We ran PET-OMat-S (machine-learned potential) on SnPbSeTe (C2) and found that its mixing enthalpy with respect to Pmm2 Pb₂SeTe and Pmm2 Sn₂SeTe is 1.460 meV atom⁻¹.